Computed values

substitutional nitrogen impurity (N_O) in an amorphous oxide of Ga and Zn in the atomic ratio 5:1, at an O site originally bonded to Ga at 1.81 Å, Ga at 1.87 Å, Ga at 1.96 Å | HISS (remark: a learned potential made the glass; not checked against measurements, and a related check on crystals missed; a single hole may be bound too weakly; one site in one model) | defect correlation energy U_eff: 0.40 eV
interstitial O in amorphous In-Ga-Zn oxide (In:Ga:Zn = 5:1:6), at a site where it rests at charge 0 as a peroxide ion, with O bonded to Zn at 2.04 Å, In at 2.22 Å, and O bonded to In at 2.36 Å, In at 2.44 Å, In at 2.47 Å | HISS (remark: a learned potential made the glass; not checked against measurements, and a related check on crystals missed; a single hole may be bound too weakly; one site in one model; includes a lasting rearrangement of the glass) | defect correlation energy U_eff: -0.91 eV